Formula; Case; Theory; Remark; ⁷¹Ga quadrupole coupling C_Q (eQV_zz/h) [MHz]
amorphous InGaZnO4 (cooled at 3 K/ps); "Ga atom (bonded to 4 O; 2.71 Å from the defect) at an O vacancy (charge +2; the missing O was bonded to 3 Ga; nearest metals Ga at 1.7 Å, Ga at 2.1 Å, Ga at 2.7 Å, Ga at 2.7 Å and In at 3.3 Å)"; HSE06 on r²SCAN geometries; "such values missed their lab check; a learned potential made the glass; includes a lasting rearrangement of the glass"; 20.8